[r2SCAN+rVV10] amorphous Si3N4 film surface with NH2 and NH site densities of 4.3 and 4.3 nm⁻², respectively, reaction [C2F3O2]* + HfCp(NMe2)3 → NMe2* + [C2F3O2]Hf(C5H5)(NMe2)2 (HfCp(NMe2)3 = (cyclopentadienyl)tris(dimethylamido)hafnium) at a full inhibitor layer of CF3COOH (bound by CF3COOH + NH2* → C2O2F3* + NH3; 3.4 per nm²), surface cell area 1.16 nm² (remark: one patch of a glass that a learned potential made; the slab has a lower form): Bader charge of the reacting Si atom at the transition state = 3.05 e, Bader charge of the reacting O atom at the transition state = -1.38 e, Bader charge of the reacting Hf atom at the transition state = 2.35 e, Bader charge of the reacting N atom at the transition state = -1.19 e
[HSE06 on r2SCAN geometries] amorphous gallium-zinc oxide (1:2 Ga:Zn), O atom (bonded to 1 Ga and 2 Zn; 3.24 Å from the defect) at an O vacancy holding one H (charge +1; as H on metal; the missing O was bonded to 2 Ga and 2 Zn; nearest metals Ga at 1.7 Å, Zn at 2.5 Å, Zn at 2.7 Å, Zn at 3.4 Å and Ga at 3.6 Å) (remark: such values missed their lab check; a learned potential made the glass; includes a lasting rearrangement of the glass): C_Q(¹⁷O) = 2.78 MHz
[PBE0-D3(BJ)//ωB97X-D3(BJ)] the gas-phase dissociative electron attachment e⁻ + SO2H2 → HSO2⁻ + H (remark: not checked against measurements): 0 K thermochemical threshold energy = 0.43 eV
[ωB97M-V//ωB97X-D3(BJ)] gas-phase dissociative ionization e⁻ + AlMe2(StBu) → AlMe2 + StBu⁺ (rearranged) + 2 e⁻ (remark: not checked against measurements): 0 K thermochemical threshold energy = 10.36 eV
[vdW-DF2] Mo(NtBu)2(NMe2)2 adsorbed on TiN(111), with a full layer of O in the places of the next N, and H on one O in three, non-dissociative adsorption, θ = 0.62 nm⁻² (remark: not checked against measurements; an idealized termination; at best metastable, as a reacted form is lower in r2SCAN+rVV10): adsorption energy E_ads (negative = exothermic) = -0.86 eV
[HSEsol] wurtzite GaN, chromium on the gallium site, lowest formation energy configuration for each q (remark: not checked against measurements): lowest principal value of the defect elastic dipole, q = -1, Fermi energy at the valence-band maximum (expansion positive) = 4.7 eV, intermediate principal value of the elastic dipole tensor (positive = expansive) for charge state -1, Fermi level at the VBM = 5.5 eV, highest elastic dipole principal value for the defect with charge -1, Fermi level at the top of the valence band (expansion positive) = 5.5 eV
[HSE06 on r2SCAN+rVV10 geometries] Hf0.5Zr0.5O2:In (Pca2₁, 12.5% cation-site substitution, 3.12% of O sites vacant for charge balance), cell relaxed to zero stress, single Hf14Zr14In4O62 SQS, all units switched together through Pbcm, oxygen penetrating the cation planes (remark: not checked against measurements): polarization reversal barrier = 197.9 meV per formula unit
[r2SCAN-D4//ωB97X-D3(BJ)] gaseous Ti(NMe2)2(OH), name: bis(dimethylamido)(hydroxo)titanium (remark: not checked against measurements): vertical ionization energy = 5.95 eV, adiabatic ionization energy = 5.82 eV